First-principles data

[DFT (LDA)] (110)-oriented ordered Hf0.5Ti0.5Si2 surface (F222, #22), 6.3 Å film: work function φ = 4.25 eV
[r2SCAN+rVV10] (110)-oriented CrMoV2 surface (Fm-3m, #225), 10.5 Å film: work function φ = 4.82 eV
[DFT-PBEsol] (010)-oriented Ni2CoMo3Si3 surface (Imm2, #44), 8.1 Å film: work function φ = 4.76 eV
[HSE06+D3(BJ)] In2SSeTe (Cm, #8), two-dimensional (2D) nanosheet, 3 layers (remark: doubtful): work function φ = 5.24 eV
[hybrid DFT (HSE06)] (101)-oriented Al4Si surface (I4/m, #87), 13.5 Å film: work function φ = 4.19 eV
[DFT (r2SCAN)] (11-20)-oriented SnGaTi4 surface (P-6m2, #187), 6.9 Å film: work function φ = 4.37 eV
[hybrid DFT (HSE06)] Mg4AgGa5 (P4/mmm), (101) surface, 8.9 Å film (remark: doubtful: the cells may differ in a second way, such as a distortion that only some of them made, so their differences needn't come from the stated change): work function φ = 3.87 eV
[rev-vdW-DF2] (110)-oriented AlIrTcTa surface (F-43m, #216), 8.7 Å film: work function φ = 4.94 eV